Simulation summary

When CuNi4O5 in P-1 is calculated with r²SCAN+U, the B_0 is 204 GPa.
We ran hybrid DFT (HSE06) on Tl4HgNb2O8 in C2/m and found that its calculated band gap is 3.18 eV.
When Pd2CuSn4 in R-3m (spin-orbit: if heavy) is calculated with the Boltzmann equation for a metal (r²SCAN, scaled by Ziman's formula, with PBEsol's spin-orbit correction), the r2SCAN Ziman electron-phonon resistivity at 77 K, SOC-corrected where applicable is 3.06 μΩ·cm.
We ran DFT (r2SCAN) on CuBe4Si in F-43m (spin-orbit: if heavy) and found that its logarithmic average phonon frequency ω_log in r2SCAN, including any spin-orbit correction is 30.1 meV, its clean-limit London penetration depth (r2SCAN, with any spin-orbit correction) is 36 nm, its ξ_0 (clean limit, r2SCAN + any SOC correction) is 168 nm, its spread of the SC gap Δ(k) over the FS (r2SCAN, incl. any SOC correction) is 30 % and its r2SCAN λ⟨ω²⟩ with spin-orbit correction where applied is 913 meV².
When SrSn3 in R-3m is calculated with DFT (r2SCAN), the E_form is -0.42 eV per atom.
When SrGe3Si4 in R-3m is calculated with DFT (r2SCAN), the magnetic moment is 0.00 Bohr magnetons per atom.
When Li2Ag4PbBr8 in P-3m1 is calculated with r²SCAN+rVV10, the modulus of elasticity in shear is 12 GPa and the Young's modulus (Y) is 31 GPa.
We ran vdW-DF-cx on Mo2Os2N in P63/mmc and found that its magnetic moment is 0.00 Bohr magnetons per atom.
When SrPd3O4 in Pm-3n (element: Sr) is calculated with harmonic phonons in HSE06 (as a correction to r²SCAN's), the HSE06 rms displacement of Sr along one axis at 0 K is 0.0356 angstrom and the HSE06 rms displacement of Sr along one axis at 298 K is 0.065 angstrom.
We ran r²SCAN+rVV10 on KIn4(PF6)4Br in I4 (temperature: 300, phases: crystal) and found that its mean atomic volume of the crystalline phase from first-principles MD at 300 K is 16.52 A^3/atom.
We ran DFT (r2SCAN) on KAl8SnBi2Sb7 in R3m and found that its magnetic moment is 0.00 Bohr magnetons per atom.
We ran r²SCAN+rVV10 on LiMg6ScO8 in Fm-3m and found that its crystal density is 3.59 g/cm^3, its formation energy with respect to competing phases is 27 meV atom⁻¹ and its crystal binding energy relative to isolated atoms is 5.54 eV per atom.
When Ca2OCl2 in Ibam is calculated with DFT (r2SCAN), the E_form is -2.91 eV per atom.
When MgGe4Se2 in R-3m is calculated with HSE06+D3, the magnetic moment is 0.00 Bohr magnetons per atom.
We ran r²SCAN+rVV10 on HgSnS in P21/m and found that its magnetic moment is 0.00 Bohr magnetons per atom.
We ran DFT (r2SCAN) on InGaVO4 in Imma and found that its E_form is -2.02 eV per atom.